Calculated properties

## amorphous phase of InGaZnO$_{4}$ (3 K/ps quench), Ga atom (bonded to 4 O; 3.85 Å from the defect) at an O vacancy (charge 0; the missing O was bonded to 2 In and 1 Zn; nearest metals Zn at 1.6 Å, In at 1.9 Å, In at 1.9 Å, Ga at 3.3 Å and Zn at 3.6 Å)
LAK on r2SCAN geometries results
remark: such values missed their lab check; a learned potential made the glass
⁷¹Ga quadrupole coupling constant (C_Q): -26.8 MHz

## a-SiO$_{2}$ surface, F surface density 4.1 nm⁻², etch step (*O)2SiF2 + Cl(g) → (*O)SiClF2 + *O• (Cl• breaking the Si-O back bond, from the Si side; once the site has reacted with 1 HF), at a site where one Si atom starts bonded to F at 1.56, F at 1.57, O at 1.60, O at 1.60 Å, 1.45 nm² cell
r2SCAN+rVV10 results
remark: not checked against measurements; one patch of a glass that a learned potential made; one site of one small amorphous model; the surface is metastable, as it has a lower form; without the halogen atom's spin-orbit coupling
pre-reaction adsorption energy, negative for a bound state: -0.31 eV
ΔE from the separated reactants to the product: 0.88 eV
energy of reaction at the most stable site found, referenced to the separated reactants: 0.83 eV